[HSE06//r2SCAN+rVV10] initially bare Si0.5Ge0.5(100), with buckled dimers (p(2×2)), after adsorbing 8.2 Br per nm², removal of one surface atom as SiBr2(g), 1.23 nm² cell (remark: not checked against measurements; a rebuilt layer, which a real surface needn't reach; an upper bound; one random arrangement of the alloy): removal energy at the easiest site found, with any ligands taken from the surface = 2.43 eV
[RPBE//r2SCAN+rVV10] Si(111) slab with Cl surface coverage of 1.3 atoms per square nanometre, built from the bare (2×2) surface with adatoms and rest atoms, removal of one surface atom as SiCl(g), 1.53 nm² slab cell (remark: not checked against measurements; an upper bound): removal energy at the easiest site found, with any ligands taken from the surface = 4.79 eV
[rev-vdW-DF2//r2SCAN+rVV10] initially bare Rh(111), after adsorbing 5.4 O per nm², removal of one surface atom as Rh(g), 0.75 nm² cell (remark: not checked against measurements; an upper bound; r2SCAN+rVV10's magnetism here may be an artefact): removal energy at the easiest site found, with any ligands taken from the surface = 7.24 eV
[r2SCAN+rVV10] AlN(10-10) with one F on each top Al and one H on each top N, after 3.2 N per nm² are each replaced by 3 F, removal of one surface atom as AlF3(g), 0.93 nm² slab cell (remark: not checked against measurements; a rebuilt layer, which a real surface needn't reach; an upper bound): removal energy at the easiest site found, with any ligands taken from the surface = 2.50 eV
[r2SCAN+rVV10] initially bare 4H-SiC(11-20) slab + 3.7 F nm⁻², removal of one surface atom as SiF(g), 1.07 nm² slab cell (remark: not checked against measurements; an upper bound): removal energy at the easiest site found, with any ligands taken from the surface = 5.88 eV
[r2SCAN+rVV10] O-covered Nb(110) at a coverage of 3.3 O atoms/nm², starting from the clean surface, removal of one surface atom as NbO2(g), 0.92 nm² slab cell (remark: not checked against measurements; an upper bound): removal energy at the easiest site found, with any ligands taken from the surface = 9.84 eV
[r2SCAN+rVV10] diamond(111), with one H on each top C atom, after replacing 13.7 H per nm² by Cl, removal of one surface atom as CCl2(g), 0.88 nm² slab cell (remark: not checked against measurements; an upper bound; its electronic state is in doubt; this coverage is unstable against its neighbours, or a lower structure was missed): removal energy at the easiest site found, with any ligands taken from the surface = 3.90 eV
[r2SCAN+rVV10] initially unpassivated NiAl(110) with oxygen adsorbed to an areal density of 26.0 atoms/nm², removal of one surface atom as AlO(g), 0.92 nm² slab cell (remark: not checked against measurements; a rebuilt layer, which a real surface needn't reach; an upper bound): removal energy at the easiest site found, with any ligands taken from the surface = 8.17 eV
[rev-vdW-DF2//r2SCAN+rVV10] Si–Co–Si-terminated CoSi2(111) dosed from the pristine state to 16.4 adsorbed Cl per nm², removal of one surface atom as Co(g), 1.10 nm² slab cell (remark: not checked against measurements; a rebuilt layer, which a real surface needn't reach; an upper bound; r2SCAN+rVV10's magnetism here may be an artefact): removal energy at the easiest site found, with any ligands taken from the surface = 6.00 eV
[RPBE//r2SCAN+rVV10] (001)-oriented anatase-phase TiO2 with HCl adsorbed on its previously bare surface at an areal density of 7.0 nm⁻², removal of one surface atom as H2O(g), 1.28 nm² slab cell (remark: not checked against measurements; a rebuilt layer, which a real surface needn't reach; an upper bound; the starting surface has a lower form): removal energy at the easiest site found, with any ligands taken from the surface = 0.69 eV
[r2SCAN+rVV10] initially unpassivated ZrN(100) with oxygen adsorbed to an areal density of 9.5 atoms/nm², removal of one surface atom as NO(g), 0.84 nm² slab cell (remark: not checked against measurements; a rebuilt layer, which a real surface needn't reach; an upper bound; the slab may be too thin): removal energy at the easiest site found, with any ligands taken from the surface = 8.97 eV
[rev-vdW-DF2//r2SCAN+rVV10] SiO2(0001) (α-quartz, 9.7 F per nm²) after adsorbing 4.2 HF per nm², removal of one surface atom as SiF4(g), 1.44 nm² slab cell (remark: not checked against measurements; a rebuilt layer, which a real surface needn't reach; an upper bound): removal energy at the easiest site found, with any ligands taken from the surface = 0.59 eV
[RPBE//r2SCAN+rVV10] initially bare Pd(100), after adsorbing 19.8 Cl per nm², removal of one surface atom as PdCl2(g), 1.21 nm² cell (remark: not checked against measurements; a rebuilt layer, which a real surface needn't reach; an upper bound; its electronic state is in doubt; r2SCAN+rVV10's magnetism here may be an artefact): removal energy at the easiest site found, with any ligands taken from the surface = 1.58 eV
[r2SCAN+rVV10] Ge(111)-H surface with 6.4 nm⁻² of additional adsorbed H on top of one H per top Ge atom, removal of one surface atom as GeH3(g), 1.25 nm² slab cell (remark: not checked against measurements; a rebuilt layer, which a real surface needn't reach; an upper bound): removal energy at the easiest site found, with any ligands taken from the surface = 3.04 eV
[r2SCAN+rVV10] GaN(10-10) with one F on each top Ga and one H on each top N, after 1.0 N per nm² are each replaced by 3 F, removal of one surface atom as GaF3(g), 0.99 nm² slab cell (remark: not checked against measurements; a rebuilt layer, which a real surface needn't reach; an upper bound): removal energy at the easiest site found, with any ligands taken from the surface = 1.96 eV
[HSE06//r2SCAN+rVV10] initially unpassivated InP(110) with bromine adsorbed to an areal density of 2.7 atoms/nm², removal of one surface atom as InBr(g), 1.47 nm² slab cell (remark: not checked against measurements; a rebuilt layer, which a real surface needn't reach; an upper bound): removal energy at the easiest site found, with any ligands taken from the surface = 2.27 eV
[RPBE//r2SCAN+rVV10] I-covered Al(100) at a coverage of 9.4 I atoms/nm², starting from the clean surface, removal of one surface atom as AlI3(g), 1.27 nm² slab cell (remark: not checked against measurements; a rebuilt layer, which a real surface needn't reach; an upper bound): removal energy at the easiest site found, with any ligands taken from the surface = 0.19 eV
[r2SCAN+rVV10] originally adsorbate-free amorphous InGaZnO4 following an uptake of 3.4 HF per nm², removal of one surface atom as ZnF2(g), 1.16 nm² slab cell (remark: not checked against measurements; a rebuilt layer, which a real surface needn't reach; an upper bound; one patch of a glass that a learned potential made): removal energy at the easiest site found, with any ligands taken from the surface = 4.20 eV
[RPBE//r2SCAN+rVV10] rearranged form of bare C54-TiSi2(001), after adsorbing 23.0 O per nm², removal of one surface atom as Ti(g), 1.57 nm² slab cell (remark: not checked against measurements; a rebuilt layer, which a real surface needn't reach; an upper bound): removal energy at the easiest site found, with any ligands taken from the surface = 7.03 eV
[RPBE//r2SCAN+rVV10] I-covered W(110) at a coverage of 4.7 I atoms/nm², starting from the clean surface, removal of one surface atom as WI4(g), 0.85 nm² slab cell (remark: not checked against measurements; an upper bound): removal energy at the easiest site found, with any ligands taken from the surface = 8.98 eV
[rev-vdW-DF2//r2SCAN+rVV10] (100) face of cubic TaN carrying 20.8 adsorbed fluorine atoms per nm², with no adsorbates beforehand, removal of one surface atom as TaF2(g), 0.77 nm² slab cell (remark: not checked against measurements; a rebuilt layer, which a real surface needn't reach; an upper bound; r2SCAN+rVV10's magnetism here may be an artefact; the slab may be too thin; the starting surface has a lower form): removal energy at the easiest site found, with any ligands taken from the surface = 5.69 eV
[RPBE//r2SCAN+rVV10] initially bare Ir(100), after adsorbing 13.6 Cl per nm², removal of one surface atom as IrCl3(g), 1.18 nm² cell (remark: not checked against measurements; a rebuilt layer, which a real surface needn't reach; an upper bound): removal energy at the easiest site found, with any ligands taken from the surface = 1.75 eV
[r2SCAN+rVV10] rearranged form of fluorinated hexagonal La2O3(0001), with F, after replacing 5.0 O per nm² by 2 F each, removal of one surface atom as LaF3(g), 1.20 nm² cell (remark: not checked against measurements; an upper bound): removal energy at the easiest site found, with any ligands taken from the surface = 5.66 eV
[RPBE//r2SCAN+rVV10] α-Al2O3(1-102) following HBr adsorption on the bare surface to θ = 8.2 nm⁻², removal of one surface atom as H2O(g), 1.22 nm² slab cell (remark: not checked against measurements; a rebuilt layer, which a real surface needn't reach; an upper bound): removal energy at the easiest site found, with any ligands taken from the surface = 1.15 eV
[rev-vdW-DF2//r2SCAN+rVV10] rearranged form of amorphous Si3N4 with F and NH, after adsorbing 6.9 HF per nm², removal of one surface atom as SiF4(g), 1.16 nm² slab cell (remark: not checked against measurements; a rebuilt layer, which a real surface needn't reach; an upper bound; one patch of a glass that a learned potential made): removal energy at the easiest site found, with any ligands taken from the surface = 3.34 eV
[r2SCAN+rVV10] GeO2(110) (rutile, initially clean) + 2.8 HF(ads) per nm², removal of one surface atom as H2O(g), 1.07 nm² slab cell (remark: not checked against measurements; an upper bound; sensitive to the slab's thickness): removal energy at the easiest site found, with any ligands taken from the surface = 3.50 eV
[rev-vdW-DF2//r2SCAN+rVV10] SrO-terminated tetragonal SrTiO3 (001), bare before modification, with 7.4 O/nm² substituted by 2 Cl each, removal of one surface atom as SrCl2(g), 1.21 nm² slab cell (remark: not checked against measurements; a rebuilt layer, which a real surface needn't reach; an upper bound): removal energy at the easiest site found, with any ligands taken from the surface = 3.83 eV
[r2SCAN+rVV10] initially bare Ru(10-10), after adsorbing 6.5 S per nm², removal of one surface atom as Ru(g), 0.92 nm² cell (remark: not checked against measurements; an upper bound; r2SCAN+rVV10's magnetism here may be an artefact): removal energy at the easiest site found, with any ligands taken from the surface = 7.69 eV
[RPBE//r2SCAN+rVV10] initially clean monoclinic WO3(001) with 3.7 HF per nm² adsorbed, removal of one surface atom as H2O(g), 1.08 nm² slab cell (remark: not checked against measurements; an upper bound): removal energy at the easiest site found, with any ligands taken from the surface = 0.50 eV